DFT results

crystal; symmetry; system; theory; result
Ir2SrAs2; P3_221; neutral Sr vacancy, under strontium-rich conditions; r2SCAN+rVV10; ΔEf 3.97 eV
HoAl3; P63/mmc; (10-10) surface; DFT-r2SCAN; surface energy 1.19 J m⁻²
NiZnP2S6; P2_1; scheme: MBD-FI, parts: layers; HSE06+MBD-FI (on r2SCAN+rVV10's structures); interlayer binding energy (HSE06+MBD-FI) 12.5 meV/Å^2
La31SnO32Se8S16; Pmm2; -; DFT-r2SCAN; atomic volume 20.5 Å^3/atom